HfCp(NMe2)3 adsorbed on bare InP(110) (coverage 0.68 per nm², intact) was studied in r2SCAN+rVV10, where its minimum N-In distance between adsorbate N and surface In equals 2.30 Å, its maximum change in Hf–N bond length upon adsorption equals 0.182 Å, its maximum change in Hf–C bond length upon adsorption equals -0.057 Å and its maximum change in C–N bond length upon adsorption equals 0.030 Å.